We ran ωB97M-V//ωB97X-D3(BJ) on the Te(CF3) + Cl channel of gas-phase Te(CF3)Cl dissociation (remark: not checked against measurements) and found that its energy required to break the bond at T = 0 K is 2.54 eV.
We ran PBE0-D3(BJ)/SMD//B3LYP-D4 on the aqueous oxidation of the Ge-Si bond of GeH(GeH3)(SiH3)-SiH3 (a cluster model of SiGe) by H2O2 (3 further explicit waters, etchant at 1 mol/L, multistep oxidation) (remark: this method missed its lab check) and found that its ΔGRC relative to isolated reactants (T = 25 °C) is 28.3 kJ mol⁻¹, its intermediate-state free energy ΔG measured from the separate reactants at 25 °C (bond ruptured, nothing bound in its place) is 96.6 kJ mol⁻¹, its Gibbs energy of the second transition state relative to the separated reactants (Ge-O forms and O-O breaks, 25 °C) is 124.6 kJ/mol and its Gibbs free energy of the product complex relative to the separated reactants at 25 °C is -371.0 kJ mol⁻¹.